compound	system	method	remark	partial charge of the reacting Rh atom at the transition state from Bader analysis [e]	partial charge of the reacting Mo atom at the transition state from Bader analysis [e]	partial charge of the reacting O atom at the transition state from Bader analysis [e]
clean (111) surface of rhodium	reaction MoOCl4 → MoCl4* + O*, 0.99 nm² cell	r2SCAN+rVV10	r2SCAN+rVV10's magnetism here may be an artefact	0.04	1.64	-0.83